crystal; symmetry; system; method; remark; energy of the highest transition state relative to the substitutional impurity [eV]
Nb; Im3̄m; Ruᵢ diffusion; optB86b-vdW on r²SCAN geometries; the same calculation in r2SCAN missed its lab check; 3.74